Calculated properties

Crystal & Symmetry & Case & Functional & Theoretical bandgap energy [eV] \\
\hline
hexagonal HfNbN2 & P-6m2, no. 187 & +1.5% biaxial strain in the (0001) plane & DFT-PBEsol & 0.00 \\
trigonal Ge2SiC & P3m1, no. 156 & - & DFT (LDA) & 0.00 \\